crystal  space group  system  functional  remark  result
orthorhombic ordered Ga$_{0.4}$Al$_{0.6}$Sb(1 0 0)  Imm2  8.7 Å thick layer  DFT-PBEsol  -  ionization potential 4.7 eV
orthorhombic lead selenide (PbSe)  Cmcm  bismuth substituting for selenium (Bi$_\text{Se}$), 1 in every 12 substituted  rev-vdW-DF2  -  lattice constant a 4.275 Å; lattice constant b 12.14 Å; lattice constant c 4.500 Å; mean distance from the doped site to its 5 nearest neighbours 3.224 Å; change in volume per atom 1.681 %
trigonal Au$_{4}$CuAgSn$_{6}$  P3m1  -  MACE-MPA-0 (machine-learned potential)  -  energy of formation -0.1 eV per atom
PbHgSe2  R3m  sheet, 3 layers  DFT (LDA)  doubtful  ionization potential 5.3 eV
monoclinic BaSrTiPbO$_{6}$  Cm  -  r2SCANh  -  calculated band gap 2.9 eV
orthorhombic CeIr$_{2}$Si$_{2}$  Cmme  germanium substituting for silicon (Ge$_\text{Si}$) (5-fold site), 1 in every 12 substituted  DFT (LDA)  -  density of states within about 0.4 eV of the Fermi level 1.168 states/eV per atom; spin polarisation near the Fermi level 11.78 %; largest spin moment on one atom 0.177 μB
orthorhombic Nb$_{3}$AsP$_{2}$  Imm2  -  DFT-PBE  -  density of states within about 0.4 eV of the Fermi level 0.288 states/eV per atom
rhombohedral KYS$_{2}$(11$\bar{2}$0)  R$\bar{3}$m  4.1 Å thick layer  revPBE  -  ionization potential 5.2 eV